Computed values

TaNbAs2Se2 in C2/c was studied in HSE06 (remark: doubtful: the cell and its end members may not have kept one structure), where its mixing enthalpy with respect to Immm TaAsSe and Immm NbAsSe equals -2.224 meV/atom.

Within HSE06, TaNb3As4Se4 in C2 (remark: doubtful: the cell and its end members may not have kept one structure) is found to have a mixing enthalpy with respect to Immm TaAsSe and Immm NbAsSe of -1.023 meV/atom.